With RPBE, we obtain for chlorine displaced off-center from the nickel lattice site in Al3Ni [Pnma] (remark: not checked against measurements) a formation energy relative to that of Cl's most stable site (extreme Al-rich limit, where a native defect costs no energy) of 0.00 eV, a formation energy relative to that of Cl's most stable site (extreme Ni-rich limit, where a native defect costs no energy) of 1.63 eV and a formation energy relative to that of Cl's most stable site (chemical potentials midway between their two extremes) of 0.50 eV. With LAK on r²SCAN geometries, we obtain for an O atom (bonded to 3 In at 2.05 to 2.15 Å) in amorphous phase of In-Ga-Zn-O with 10:1:1 cation stoichiometry (undefected host, quenched structure no. 1) (remark: such values missed their lab check; a learned potential made the glass) a quadrupole coupling C_Q of ¹⁷O of 3.32 MHz. Calculations on Ru at an interstitial site (Ru_i) in wurtzite GaN (total magnetic moment 0 μB for q = +2 and 1 μB for q = +1) with HISS (remark: one charge is never the lowest (negative U); this method missed its lab check) yield a transition level above valence band (+2/+1) of 2.97 eV and a transition level below conduction band (+2/+1) of 1.09 eV. Calculations on F on O's site in amorphous Ga2O3 (at an O site originally bonded to Ga at 1.86 Å, Ga at 1.89 Å, Ga at 1.96 Å) with HISS (remark: a learned potential made the glass; not checked against measurements; one site in one model) yield a reaction energy of filling the O vacancy (negative if favourable) (from ½F2, charge 0 when empty and +1 when filled, Fermi level at the conduction band minimum) of -3.61 eV and a reaction energy of filling the O vacancy (negative if favourable) (from ½F2, charge +2 when empty and +1 when filled, Fermi level at the conduction band minimum) of -5.73 eV.